DFT-LDA predicts that an ultrathin sheet of ordered In0.75Ga0.25Se in Pm, No. 6 (2-layer) (remark: doubtful) has an ionization potential of 5.7 eV.

DFT (PBEsol) gives GaLa2Rh2 in Cmce, No. 64 a density of states within about 0.2 eV of the Fermi level of 0.831 states/eV per atom, a shear modulus (Hill average) of 16.14 GPa, a Young's modulus (Hill average) of 45.85 GPa, a Poisson's ratio (Hill average) of 0.420, a longitudinal speed of sound in a polycrystal of 3.676 km/s and a transverse speed of sound in a polycrystal of 1.365 km/s.

r2SCAN+SOC gives Br4Cs2I2Tc(1 0 0) in I4/mmm, No. 139 (film thickness 7.8 Å) a density of states within about 0.2 eV of the Fermi level of 1.352 states/eV per atom.

DFT (r2SCAN) gives Al2CoY(0 0 1) in Cmcm, No. 63 (film thickness 10.5 Å) a work function of 4.0 eV.

SG4 predicts that Pt substituting for Pd (6-fold site) in Pd7ZnAs2Te2 in C2/m (1 in 28) has a density of states within about 0.4 eV of the Fermi level of 0.447 states/eV per atom.

DFT (r2SCAN) predicts that Al2Au7Mg(1 1 0) in I4/mmm, No. 139 (film thickness 6.4 Å) has a surface energy of 1.0 J/m².

DFT (PBEsol) predicts that ordered ZnSe0.5Te0.5(1 1 0) in I-42d, No. 122 (film thickness 14.5 Å) has an ionization potential of 5.4 eV.

MACE-MPA-0+D3(BJ) (machine-learned potential) predicts that neutral V(Te) (site 1 of 4) in ordered InTe0.5Se0.375S0.125 in Pm, No. 6 (32-atom cell, μi = μi(pure element)) has a formation energy of 1.7 eV.